Computed values

formula	space group	system	functional	remark	result	measured
VZr3SSe7	P3m1	-	LDA	-	DOS near E_F (about ±0.4 eV) 0.362 states/eV per atom; spin polarisation near the Fermi level 46.16 %; highest spin moment of any atom 1.187 μB	-
SrPbTi2O6	Fm-3m	-	PBE	doubtful	m_e* 0.63 mₑ	-
YScInN3	P3m1	-	r2SCAN	-	unit-cell parameter a 3.340 Å; cell length c 8.019 Å; theoretical density 6.232 g cm⁻³; average nearest-neighbor distance ⟨d_NN⟩ 2.323 Å	-
cubic ZrO2	Fm-3m	-	LDA	doubtful: it includes the strain energy of another functional's geometry	formation energy per atom -3.80 eV atom⁻¹	ZrO2 (phase not stated): formation enthalpy -1100.6 kJ/mol (298 K)
Al2Se2Te	-	sheet	PBE	-	average nearest-neighbor distance ⟨d_NN⟩ 2.617 Å; distance between the outermost atomic planes 6.217 Å; unit-cell parameter a 3.786 Å; average nearest-neighbor distance at the 6-coordinate Al site 2.689 Å	-
CaLa2Hf	P-3m1	-	optB88-vdW	-	V/N 34.0 Å³ per atom	-
4H-Ag	-	-	PBE	-	elastic tensor component C13 65.10 GPa; elastic tensor component C33 154.7 GPa; elastic tensor component C44 26.50 GPa	-
Tb2Tl2V2O7	P-3m1	-	PBE+U	-	unit-cell parameter a 5.921 Å; cell length c 7.365 Å	-
TiSi	Cmmm	-	AM05	-	frequency of the lowest Γ-point optical mode (negative values denote imaginary frequencies) 158.7 cm-1	-
Co2Pd	P-3m1	biaxially strained by -2% in the (0001) plane	PBE	-	calculated band gap E_g 0.00 eV	-
Sn3Sb4	Fd-3m	3 GPa	BLYP	-	DOS near E_F (about ±0.4 eV) 0.640 states/eV per atom	-
BAlP2	P-4m2	-	PBE	-	elastic tensor component C33 230.6 GPa; elastic tensor component C44 89.13 GPa	-
SnGeO4	Cmmm	-	GLLB-SC	-	calculated band gap E_g 2.42 eV	-
In3GaSe4	P3m1	biaxially strained by -2% in the (0001) plane	LDA	-	harmonic mean of the directional hole effective masses 0.151 mₑ	-
HfTi3O8	Cm	biaxially strained by -1% in the (100) plane	PBE	doubtful	harmonic mean of the directional hole effective masses 5.491 mₑ	-
LaBiAl2O6	I-42m	-	WC	doubtful	harmonic mean of the directional hole effective masses 1.316 mₑ	-
ScSbSe3	Cm	1 GPa	PBE+D3(BJ)	-	V/N 22.8 Å³ per atom	-
CaPb3I8	-	sheet, +1.5% biaxial strain in its plane	PET-MAD-S 1.6 (machine-learned potential)	-	total energy per atom referenced to zero strain 1.666 meV per atom; average in-plane stress (tensile positive) 0.281 N/m	-
HfTi4N5	I4/m	-	PET-OMat-S (machine-learned potential)	-	V/N 10.1 Å³ per atom	-
Ce2RuAlO6	P4/mmm	-	LDA	-	net magnetic moment μ 0.13 μ_B/atom	-
rock-salt RbBr	Fm-3m	+1.5% biaxial strain in the (110) plane	PBEsol	-	static ε_r 5.4	unstrained RbBr (NaCl structure, Fm-3m): static permittivity 4.73 (200 K)
Mo4S5SeTe2	Cm	-	rev-vdW-DF2	doubtful	harmonic mean of the directional hole effective masses 1.378 mₑ	-
InGa4P5	I-4	-	GFN1-xTB (tight binding)	-	elastic tensor component C44 47.02 GPa; polycrystalline Poisson's ratio ν (Hill average) 0.281; empirical Vickers hardness estimate 5.576 GPa; polycrystalline longitudinal sound velocity 5.526 km s⁻¹; polycrystalline transverse sound velocity 3.050 km s⁻¹; θ_D^el 356.1 K	-
Sc2Ge2Te5	P-3m1	-	rVV10	-	frequency of the lowest Γ-point optical mode (negative values denote imaginary frequencies) -28.03 cm-1	-